Relaxed structures from a DFT study of interstitial O near the interface of amorphous HfO2 on amorphous InGaZnO4

They can include metastable forms and reference structures, such as a clean host or a free molecule. Learned potentials proposed many of the starting structures, and made any amorphous part.

A periodic cell (Ga20Hf40In20O161Zn20, charge +2), relaxed in r2SCAN:
261
Lattice="11 0 0 0 11 0 0 0 26.3517" pbc="T T T"
O 7.884 1.129 0.016
O 6.047 8.414 0.13
O 7.96 3.99 0.202
Zn 6.267 4.945 0.289
In 1.722 9.325 0.259
O 5.167 0.121 0.471
O 4.444 5.698 0.505
Ga 0.784 4.341 0.709
O 3.426 8.238 0.678
O 10.378 5.64 0.927
Zn 5.178 2.055 1.046
In 9.572 2.125 0.982
O 0.181 8.002 1.125
O 7.635 9.811 1.526
Zn 6.973 7.65 1.713
In 4.778 9.599 1.818
O 0.723 10.322 1.848
In 1.841 1.063 1.948
O 1.847 5.365 1.949
O 7.04 5.538 1.945
In 9.701 9.574 1.872
Zn 7.226 0.629 2.042
O 0.628 2.837 1.958
O 3.589 2.172 2.227
Ga 8.942 5.521 2.235
In 3.62 6.633 2.329
O 8.777 7.474 2.323
Ga 0.62 6.757 2.44
O 6.545 2.395 2.457
O 9.22 0.835 2.67
O 9.163 3.692 2.713
O 5.329 7.819 2.839
O 3.159 10.459 2.846
Zn 2.91 3.804 2.913
Zn 6.184 4.163 3.146
O 1.938 7.83 3.126
O 5.821 10.865 3.382
O 4.456 4.88 3.505
O 10.432 5.953 3.642
Ga 1.565 9.618 3.597
Zn 4.213 0.953 3.727
In 0.052 3.875 3.823
Zn 8.139 2.448 3.931
O 10.349 9.305 3.934
O 1.19 0.647 4.107
In 10.17 0.383 4.632
O 1.944 4.03 4.591
O 7.655 6.05 4.627
In 9.138 7.619 4.557
In 5.79 7.251 4.82
Ga 6.812 10.422 4.84
O 3.658 6.85 4.928
O 7.312 8.709 4.969
O 6.73 3.336 5.061
O 8.139 0.726 5.236
O 10.156 2.647 5.216
O 3.714 1.756 5.398
O 2.049 9.455 5.441
In 3.601 4.838 5.58
Ga 7.235 4.862 5.963
In 2.003 0.64 6.102
Zn 5.381 2.188 6.111
Ga 2.981 8.03 6.123
O 5.95 0.109 6.337
O 5.594 5.636 6.352
O 9.911 7.54 6.511
O 10.945 10.75 6.514
O 4.755 8.479 6.705
Zn 0.384 8.81 6.811
Ga 10.609 3.073 6.963
Ga 7.712 0.989 7.107
O 0.057 4.785 7.44
O 8.326 4.904 7.44
O 1.825 7.444 7.408
Ga 4.86 10.15 7.479
O 0.977 1.939 7.612
O 3.256 4.504 7.599
Ga 9.748 6.117 7.618
O 6.437 2.261 7.724
O 3.125 10.728 7.71
O 9.166 2.177 7.778
Zn 5.518 6.982 7.769
Zn 1.721 5.627 8.121
O 8.437 10.602 8.074
In 10.381 0.404 8.455
O 7.185 7.268 8.691
O 0.574 9.543 8.847
In 7.792 3.47 8.953
O 5.729 10.412 9.061
Zn 2.005 2.282 9.168
Ga 4.181 4.531 9.286
O 4.503 6.436 9.301
In 7.563 9.183 9.266
Ga 2.356 10 9.259
Zn 5.491 1.408 9.443
O 10.25 6.689 9.355
O 3.922 2.668 9.548
O 6.086 4.466 10.032
O 3.627 8.899 9.986
O 2.383 5.405 10.122
Ga 10.885 8.349 10.097
O 2.139 0.469 10.29
O 7.163 1.945 10.287
O 10.089 0.952 10.418
O 9.001 3.974 10.612
In 6.334 6.58 10.567
Ga 3.14 7.144 10.56
O 9.259 9.056 10.617
Ga 9.624 5.696 10.8
O 1.345 2.762 10.954
Ga 4.921 9.845 11.041
O 1.389 7.912 11.085
O 6.47 8.758 11.094
O 5.046 0.673 11.293
In 8.314 0.637 11.367
Zn 0.64 0.604 11.567
In 3.37 1.844 11.575
O 8.179 6.446 11.637
Zn 6.762 3.336 11.718
Ga 1.701 4.417 11.651
O 10.993 5.212 11.919
O 4.545 6.773 11.919
O 3.506 3.928 12.12
In 9.861 3.221 12.453
In 8.587 8.448 12.573
O 0.259 9.938 12.556
O 4.258 9.47 12.759
O 7.928 2.159 12.886
Ga 4.466 5.224 12.896
Ga 1.049 8.323 12.97
O 8.046 10.494 13.028
O 10.78 1.548 13.199
O 6.195 4.535 13.154
O 2.648 1.001 13.325
O 2.012 6.683 13.442
O 10.386 7.479 13.373
Zn 5.507 8.236 13.407
O 1.187 3.911 13.588
Zn 7.764 5.797 13.726
O 7.199 7.628 13.852
O 9.384 4.596 13.991
Zn 10.283 10.708 13.963
Hf 0.223 5.716 14.129
Zn 3.278 10.313 14.15
Hf 1.436 2.116 14.459
Hf 7.427 0.959 14.616
O 4.255 5.492 14.725
O 1.861 8.852 14.723
O 5.662 2.247 15.056
Hf 2.995 7.117 15.254
O 4.723 8.203 15.254
Hf 5.683 4.224 15.39
O 8.973 10.865 15.386
O 0.681 0.304 15.511
O 8.44 2.348 15.707
O 7.347 5.21 15.695
O 6.094 10.824 15.716
O 2.89 2.599 15.838
O 1.654 5.643 15.823
O 0.1 2.784 15.924
O 10.203 6.01 15.913
O 3.365 10.707 16.059
Hf 9.201 4.254 16.187
Hf 4.533 1.248 16.508
Hf 10.01 1.145 16.559
Hf 5.843 9.024 16.727
Hf 1.323 9.727 16.702
O 7.527 8.052 16.902
O 2.418 7.848 17.122
O 10.821 8.254 17.121
O 5.392 4.269 17.328
Hf 0.614 6.403 17.433
Hf 1.78 3.342 17.467
O 10.903 4.331 17.639
O 10.492 10.595 17.823
O 5.09 7.389 17.863
O 5.865 1.456 18.027
O 8.323 4.603 17.958
Hf 6.768 6.09 18.104
Hf 9.053 8.751 18.109
O 9.344 1.984 18.279
O 3.485 2.26 18.253
O 2.264 10.247 18.349
O 2.135 5.127 18.546
O 5.127 9.901 18.502
O 7.98 10.402 18.555
O 1.041 1.977 18.662
Hf 3.565 8.488 18.986
Hf 5.233 3.208 19.128
O 8.136 7.171 19.159
Hf 9.847 3.783 19.288
O 10.622 6.105 19.315
Hf 9.671 0.43 19.619
Hf 6.323 0.238 19.717
Hf 2.57 0.834 19.656
O 5.869 5.289 19.684
O 1.693 7.754 19.681
O 9.986 8.862 19.975
O 6.858 2.499 20.148
O 4.573 1.259 20.365
Hf 1.416 5.742 20.362
O 8.651 4.788 20.523
O 0.508 0.153 20.607
O 4.302 7.594 20.641
O 3.014 9.915 20.606
O 9.703 2.201 20.729
O 0.442 4.022 20.735
O 4.172 3.825 20.759
O 8.12 0.151 20.918
Hf 9.286 6.716 20.865
Hf 0.814 9.104 21.01
O 2.281 1.972 21.374
O 5.989 9.911 21.434
Hf 4.716 5.713 21.545
Hf 7.562 3.541 21.699
Hf 0.388 2.215 21.843
O 0.199 7.01 21.754
O 7.886 7.788 21.846
O 2.592 5.932 21.979
Hf 4.194 9.228 22.231
Hf 4.132 2.315 22.281
O 6.532 5.184 22.301
Hf 7.901 9.727 22.349
O 2.095 8.697 22.597
O 10.075 9.515 22.567
O 4.027 0.23 22.845
O 9.004 5.653 22.807
O 6.188 2.38 22.853
O 5.075 7.363 23.102
O 8.796 2.857 23.177
O 4.168 4.258 23.167
O 0.596 0.812 23.448
Hf 1.576 6.964 23.416
O 0.47 3.406 23.493
Hf 7.273 6.696 23.575
O 8.518 0.092 23.966
O 7.235 8.752 24.105
Hf 9.815 4.468 24.197
O 3.255 2.152 24.304
Hf 7.4 1.817 24.413
Hf 10.424 10.379 24.351
O 3.957 9.273 24.514
O 6.11 0.267 24.559
O 0.16 6.024 24.598
O 2.966 6.305 24.745
Hf 4.101 0.253 24.874
O 5.893 5.864 24.938
O 0.628 8.643 24.883
Hf 1.151 2.043 25.013
Hf 3.866 4.306 25.092
O 8.066 3.711 25.209
O 8.546 6.402 25.195
Hf 4.58 7.446 25.296
Hf 10.174 7.288 25.845
Hf 7.266 9.988 25.778
O 10.768 0.794 25.917
O 5.396 3.2 25.875
O 10.59 3.354 25.891
O 9.29 9.258 25.883
O 2.14 3.687 25.986
O 2.358 0.389 26.101

A periodic cell (Ga20Hf40In20O161Zn20, charge +2), relaxed in r2SCAN:
261
Lattice="11 0 0 0 11 0 0 0 26.3517" pbc="T T T"
O 7.84 0.993 0.064
Zn 6.619 5.441 0.089
O 6.086 8.285 0.123
In 1.758 9.321 0.183
O 5.25 10.991 0.441
O 4.559 5.554 0.49
Ga 0.92 4.317 0.703
O 3.45 8.215 0.662
In 9.605 2.101 0.938
O 10.43 5.589 0.924
Zn 5.228 1.982 1.013
O 0.269 7.949 1.084
O 7.625 9.741 1.578
Zn 7.072 7.7 1.777
In 4.799 9.554 1.83
O 0.788 10.279 1.821
In 1.896 1.036 1.923
O 1.928 5.35 1.935
O 7.22 5.517 1.86
In 9.749 9.582 1.856
Zn 7.26 0.589 2.035
O 0.736 2.826 1.965
O 3.669 2.133 2.217
In 3.705 6.576 2.247
O 6.628 2.406 2.335
Ga 9.057 5.494 2.277
O 8.896 7.483 2.311
Ga 0.704 6.741 2.433
O 9.268 0.783 2.628
O 9.239 3.642 2.711
O 5.38 7.779 2.829
Zn 3.001 3.765 2.913
O 3.207 10.439 2.855
Zn 6.24 4.18 2.963
O 2.022 7.802 3.12
O 5.869 10.882 3.378
O 4.544 4.871 3.48
O 10.516 5.921 3.637
Ga 1.609 9.584 3.583
Zn 4.237 0.925 3.74
In 0.134 3.826 3.814
Zn 8.177 2.446 3.907
O 10.418 9.294 3.924
O 1.236 0.629 4.091
In 9.201 7.613 4.547
In 10.217 0.371 4.618
O 2.027 4.01 4.577
O 7.72 6.032 4.592
In 5.834 7.222 4.814
Ga 6.861 10.407 4.83
O 3.713 6.824 4.944
O 7.356 8.69 4.93
O 6.77 3.305 5.018
O 8.185 0.716 5.216
O 10.219 2.622 5.215
O 3.753 1.733 5.406
O 2.092 9.434 5.434
In 3.672 4.818 5.573
Ga 7.291 4.829 5.914
In 2.036 0.618 6.096
Zn 5.434 2.175 6.084
Ga 3.027 8.011 6.122
O 5.997 0.09 6.327
O 5.661 5.609 6.34
O 9.955 7.523 6.502
O 10.982 10.734 6.506
O 4.802 8.465 6.704
Zn 0.429 8.797 6.804
Ga 10.647 3.055 6.963
Ga 7.75 0.977 7.094
O 0.096 4.769 7.435
O 8.363 4.884 7.413
O 1.866 7.435 7.409
Ga 4.899 10.139 7.473
O 1.012 1.918 7.614
O 3.303 4.495 7.593
Ga 9.783 6.098 7.606
O 6.471 2.247 7.713
O 3.161 10.713 7.707
O 9.198 2.163 7.773
Zn 5.56 6.955 7.761
Zn 1.762 5.613 8.105
O 8.47 10.581 8.054
In 10.41 0.387 8.449
O 7.214 7.261 8.698
O 0.604 9.53 8.843
In 7.816 3.462 8.941
O 5.76 10.408 9.058
Zn 2.035 2.267 9.169
Ga 4.213 4.521 9.283
O 4.529 6.429 9.293
O 10.27 6.677 9.345
In 7.591 9.18 9.266
Ga 2.385 9.992 9.255
Zn 5.517 1.4 9.441
O 3.949 2.659 9.553
O 6.111 4.461 10.026
O 3.652 8.892 9.988
O 2.403 5.399 10.116
Ga 10.909 8.334 10.089
O 2.161 0.457 10.292
O 7.186 1.941 10.288
O 10.105 0.93 10.412
O 9.02 3.968 10.605
In 6.349 6.58 10.568
Ga 3.158 7.138 10.551
O 9.286 9.04 10.616
Ga 9.637 5.693 10.791
O 1.364 2.751 10.949
Ga 4.942 9.84 11.046
O 1.407 7.907 11.091
O 6.498 8.763 11.098
O 5.067 0.668 11.293
In 8.334 0.641 11.38
Zn 0.655 0.59 11.564
In 3.388 1.835 11.58
Ga 1.711 4.409 11.641
O 8.193 6.437 11.636
Zn 6.774 3.335 11.714
O 0.005 5.211 11.915
O 4.554 6.772 11.913
O 3.514 3.923 12.122
In 9.871 3.228 12.456
In 8.597 8.445 12.569
O 0.275 9.944 12.581
O 4.271 9.473 12.763
O 7.937 2.164 12.899
Ga 4.47 5.226 12.89
Ga 1.051 8.321 12.976
O 6.199 4.537 13.149
O 8.106 10.499 13.053
O 10.785 1.547 13.19
O 2.659 0.996 13.331
O 10.391 7.472 13.372
Zn 5.51 8.235 13.421
O 2.011 6.686 13.464
O 1.19 3.91 13.578
Zn 7.769 5.797 13.712
O 7.204 7.627 13.845
O 9.386 4.597 13.994
Zn 10.268 10.721 13.969
Hf 0.224 5.708 14.133
Zn 3.281 10.303 14.16
Hf 1.433 2.113 14.45
Hf 7.449 0.979 14.644
O 4.252 5.5 14.72
O 1.855 8.854 14.741
O 5.677 2.264 15.053
Hf 2.985 7.106 15.272
O 4.703 8.21 15.255
Hf 5.684 4.24 15.384
O 8.997 10.908 15.427
O 0.683 0.321 15.54
O 7.343 5.23 15.688
O 6.102 10.84 15.716
O 8.448 2.37 15.751
O 2.889 2.62 15.817
O 1.642 5.621 15.846
O 0.107 2.818 15.908
O 10.198 6.025 15.913
O 3.388 10.709 16.068
Hf 9.181 4.283 16.2
Hf 4.518 1.279 16.488
Hf 10.037 1.185 16.614
Hf 5.796 9.056 16.733
Hf 1.28 9.711 16.699
O 7.481 8.087 16.919
O 2.378 7.837 17.129
O 10.785 8.262 17.134
O 5.38 4.285 17.32
Hf 1.752 3.368 17.432
Hf 0.585 6.407 17.452
O 10.855 4.332 17.658
O 5.039 7.405 17.856
O 10.428 10.599 17.861
O 5.824 1.464 18.023
O 8.285 4.639 17.975
Hf 6.731 6.123 18.116
Hf 9.017 8.775 18.125
O 3.455 2.301 18.236
O 9.322 2.012 18.339
O 2.228 10.222 18.337
O 1.017 1.911 18.524
O 2.091 5.148 18.55
O 5.084 9.905 18.525
O 7.934 10.42 18.596
Hf 3.515 8.484 18.984
Hf 5.195 3.232 19.117
O 8.098 7.188 19.169
Hf 9.775 3.837 19.323
O 10.569 6.098 19.334
Hf 2.52 0.844 19.602
Hf 6.263 0.246 19.734
Hf 9.584 0.455 19.654
O 5.815 5.317 19.68
O 1.641 7.755 19.683
O 9.951 8.841 19.988
O 6.808 2.51 20.14
O 4.516 1.275 20.332
Hf 1.375 5.74 20.377
O 0.423 0.176 20.598
O 8.604 4.82 20.598
O 4.242 7.594 20.638
O 2.933 9.928 20.611
O 4.107 3.86 20.736
O 0.427 3.99 20.679
O 9.578 2.256 20.838
Hf 9.251 6.758 20.893
O 8.045 0.173 20.956
Hf 0.771 9.113 21.017
O 2.223 1.975 21.288
O 5.918 9.921 21.442
Hf 4.669 5.723 21.541
Hf 7.519 3.494 21.733
Hf 0.345 2.205 21.832
O 0.169 7.014 21.76
O 7.817 7.826 21.836
O 2.547 5.924 21.998
Hf 4.063 2.338 22.223
Hf 4.123 9.24 22.238
O 6.497 5.179 22.283
Hf 7.836 9.779 22.417
O 2.047 8.69 22.61
O 9.994 9.511 22.57
O 4.037 0.248 22.813
O 6.103 2.346 22.811
O 8.997 5.73 22.899
O 5.022 7.408 23.068
O 4.142 4.254 23.192
O 0.499 0.796 23.424
O 8.542 2.997 23.43
Hf 1.521 6.955 23.447
O 0.317 3.39 23.466
Hf 7.271 6.696 23.524
O 8.483 0.092 24.027
O 2.998 2.042 24.042
O 7.255 8.692 24.137
Hf 9.729 4.435 24.352
Hf 10.351 10.381 24.36
O 6.115 0.143 24.463
O 3.929 9.343 24.526
Hf 7.139 1.899 24.574
O 0.092 6.028 24.624
O 5.789 5.875 24.794
O 2.951 6.336 24.766
Hf 4.128 0.412 24.859
O 0.583 8.618 24.879
Hf 1.138 2.028 24.963
Hf 3.99 4.339 25.14
Hf 4.539 7.533 25.244
O 8.429 6.26 25.334
O 5.061 2.482 25.495
O 7.141 3.636 25.793
Hf 7.227 9.96 25.793
O 10.761 0.767 25.928
O 10.79 3.353 25.9
Hf 10.136 7.262 25.902
O 9.269 9.212 25.938
O 8.557 3.6 25.983
O 2.287 3.652 25.954
O 2.393 0.424 26.106

A periodic cell (Ga20Hf40In20O161Zn20, charge +2), relaxed in r2SCAN:
261
Lattice="11 0 0 0 11 0 0 0 26.3517" pbc="T T T"
O 7.84 0.993 0.064
Zn 6.618 5.441 0.089
O 6.085 8.285 0.123
In 1.757 9.322 0.183
O 5.25 10.992 0.441
O 4.558 5.555 0.491
Ga 0.92 4.317 0.703
O 3.449 8.216 0.662
In 9.604 2.101 0.938
O 10.43 5.589 0.924
Zn 5.227 1.983 1.013
O 0.269 7.949 1.084
O 7.625 9.741 1.578
Zn 7.072 7.7 1.777
In 4.798 9.554 1.83
O 0.788 10.28 1.821
In 1.896 1.037 1.923
O 1.928 5.35 1.935
O 7.219 5.517 1.86
In 9.748 9.582 1.856
Zn 7.259 0.589 2.035
O 0.735 2.826 1.965
O 3.668 2.133 2.217
In 3.704 6.576 2.248
O 6.628 2.407 2.335
Ga 9.057 5.494 2.277
O 8.895 7.483 2.311
Ga 0.704 6.742 2.433
O 9.268 0.783 2.628
O 9.239 3.643 2.71
O 5.379 7.78 2.829
Zn 3.001 3.766 2.913
O 3.207 10.439 2.855
Zn 6.24 4.18 2.963
O 2.021 7.803 3.12
O 5.868 10.882 3.378
O 4.543 4.872 3.48
O 10.515 5.922 3.637
Ga 1.609 9.585 3.583
Zn 4.237 0.925 3.74
In 0.133 3.826 3.813
Zn 8.177 2.446 3.907
O 10.418 9.295 3.924
O 1.235 0.63 4.091
In 9.201 7.613 4.547
In 10.217 0.371 4.618
O 2.027 4.011 4.577
O 7.72 6.033 4.592
In 5.834 7.223 4.814
Ga 6.86 10.408 4.83
O 3.712 6.824 4.944
O 7.356 8.691 4.93
O 6.769 3.305 5.018
O 8.185 0.717 5.216
O 10.219 2.623 5.215
O 3.752 1.733 5.406
O 2.091 9.434 5.434
In 3.672 4.819 5.573
Ga 7.29 4.829 5.914
In 2.036 0.618 6.096
Zn 5.434 2.176 6.084
Ga 3.026 8.012 6.121
O 5.997 0.09 6.327
O 5.66 5.61 6.34
O 9.954 7.524 6.502
O 10.982 10.735 6.506
O 4.801 8.465 6.704
Zn 0.428 8.797 6.804
Ga 10.647 3.056 6.963
Ga 7.75 0.977 7.094
O 0.096 4.77 7.435
O 8.362 4.885 7.413
O 1.865 7.436 7.409
Ga 4.898 10.139 7.473
O 1.011 1.919 7.613
O 3.303 4.496 7.593
Ga 9.782 6.098 7.606
O 6.471 2.248 7.713
O 3.161 10.714 7.707
O 9.198 2.164 7.773
Zn 5.559 6.956 7.761
Zn 1.761 5.614 8.105
O 8.47 10.582 8.054
In 10.409 0.387 8.449
O 7.213 7.261 8.697
O 0.604 9.53 8.843
In 7.816 3.462 8.941
O 5.759 10.409 9.058
Zn 2.034 2.268 9.168
Ga 4.212 4.521 9.283
O 4.528 6.429 9.293
O 10.269 6.678 9.345
In 7.59 9.18 9.266
Ga 2.385 9.993 9.255
Zn 5.516 1.4 9.441
O 3.948 2.66 9.553
O 6.111 4.461 10.026
O 3.652 8.892 9.987
O 2.403 5.399 10.116
Ga 10.909 8.335 10.089
O 2.16 0.458 10.292
O 7.186 1.942 10.288
O 10.104 0.931 10.412
O 9.019 3.969 10.605
In 6.348 6.581 10.568
Ga 3.157 7.138 10.551
O 9.285 9.041 10.616
Ga 9.637 5.693 10.791
O 1.363 2.751 10.949
Ga 4.941 9.84 11.046
O 1.406 7.907 11.091
O 6.497 8.764 11.098
O 5.066 0.668 11.293
In 8.334 0.642 11.38
Zn 0.654 0.591 11.564
In 3.388 1.835 11.58
Ga 1.71 4.409 11.641
O 8.192 6.437 11.636
Zn 6.773 3.336 11.714
O 0.004 5.212 11.915
O 4.554 6.772 11.913
O 3.514 3.924 12.122
In 9.87 3.228 12.456
In 8.596 8.445 12.569
O 0.275 9.944 12.581
O 4.27 9.473 12.763
O 7.937 2.164 12.899
Ga 4.469 5.226 12.89
Ga 1.051 8.322 12.976
O 6.198 4.538 13.149
O 8.105 10.5 13.053
O 10.784 1.547 13.19
O 2.658 0.997 13.331
O 10.391 7.473 13.372
Zn 5.509 8.236 13.421
O 2.011 6.686 13.464
O 1.19 3.91 13.578
Zn 7.768 5.797 13.712
O 7.204 7.627 13.845
O 9.385 4.598 13.994
Zn 10.268 10.722 13.969
Hf 0.224 5.709 14.133
Zn 3.28 10.303 14.16
Hf 1.432 2.114 14.45
Hf 7.448 0.979 14.644
O 4.252 5.5 14.719
O 1.855 8.854 14.741
O 5.676 2.265 15.053
Hf 2.984 7.106 15.272
O 4.702 8.21 15.255
Hf 5.684 4.24 15.384
O 8.996 10.908 15.427
O 0.683 0.321 15.54
O 7.343 5.231 15.688
O 6.101 10.84 15.716
O 8.447 2.37 15.751
O 2.888 2.621 15.817
O 1.642 5.622 15.846
O 0.106 2.819 15.908
O 10.197 6.025 15.913
O 3.387 10.709 16.068
Hf 9.181 4.284 16.2
Hf 4.517 1.279 16.488
Hf 10.036 1.185 16.614
Hf 5.796 9.056 16.733
Hf 1.279 9.712 16.699
O 7.481 8.087 16.919
O 2.378 7.838 17.129
O 10.784 8.262 17.134
O 5.38 4.286 17.32
Hf 1.751 3.369 17.432
Hf 0.584 6.407 17.452
O 10.855 4.333 17.658
O 5.039 7.405 17.856
O 10.428 10.599 17.861
O 5.823 1.464 18.023
O 8.285 4.639 17.975
Hf 6.731 6.124 18.116
Hf 9.016 8.775 18.125
O 3.454 2.302 18.236
O 9.322 2.012 18.339
O 2.228 10.223 18.337
O 1.017 1.912 18.524
O 2.091 5.148 18.549
O 5.084 9.905 18.524
O 7.933 10.42 18.596
Hf 3.515 8.485 18.984
Hf 5.195 3.232 19.117
O 8.098 7.189 19.169
Hf 9.775 3.837 19.323
O 10.569 6.098 19.334
Hf 2.52 0.845 19.602
Hf 6.263 0.247 19.734
Hf 9.584 0.456 19.654
O 5.815 5.318 19.68
O 1.641 7.755 19.683
O 9.951 8.841 19.988
O 6.808 2.511 20.14
O 4.516 1.276 20.332
Hf 1.375 5.741 20.377
O 0.423 0.176 20.598
O 8.603 4.82 20.598
O 4.242 7.594 20.638
O 2.933 9.929 20.611
O 4.106 3.86 20.736
O 0.427 3.991 20.679
O 9.577 2.256 20.838
Hf 9.251 6.759 20.893
O 8.045 0.173 20.956
Hf 0.771 9.113 21.017
O 2.223 1.975 21.288
O 5.918 9.921 21.442
Hf 4.668 5.723 21.541
Hf 7.519 3.494 21.733
Hf 0.345 2.205 21.832
O 0.169 7.015 21.76
O 7.817 7.826 21.836
O 2.547 5.924 21.998
Hf 4.063 2.339 22.223
Hf 4.122 9.24 22.238
O 6.497 5.18 22.283
Hf 7.836 9.779 22.417
O 2.046 8.69 22.61
O 9.993 9.511 22.57
O 4.036 0.249 22.813
O 6.103 2.346 22.811
O 8.997 5.73 22.898
O 5.022 7.409 23.068
O 4.141 4.254 23.192
O 0.498 0.796 23.424
O 8.541 2.997 23.43
Hf 1.52 6.956 23.447
O 0.317 3.39 23.466
Hf 7.27 6.697 23.524
O 8.483 0.092 24.026
O 2.997 2.042 24.041
O 7.254 8.692 24.137
Hf 9.728 4.435 24.352
Hf 10.351 10.382 24.36
O 6.115 0.144 24.463
O 3.929 9.343 24.526
Hf 7.139 1.899 24.574
O 0.092 6.029 24.623
O 5.789 5.876 24.794
O 2.951 6.337 24.766
Hf 4.128 0.413 24.859
O 0.582 8.618 24.879
Hf 1.137 2.029 24.963
Hf 3.99 4.34 25.14
Hf 4.538 7.533 25.244
O 8.429 6.26 25.334
O 5.061 2.483 25.495
O 7.14 3.637 25.793
Hf 7.227 9.961 25.793
O 10.76 0.768 25.928
O 10.79 3.353 25.9
Hf 10.135 7.262 25.902
O 9.269 9.213 25.938
O 8.556 3.6 25.983
O 2.287 3.652 25.954
O 2.392 0.424 26.106
